crystal & space group & case & method & remark & surface energy per unit area [J/m2] \\
\hline
AuAlO2 & R-3m & (11-20) surface, 4.3 Å film & PBE & doubtful: it includes the strain energy of another functional's geometry & 1.51 \\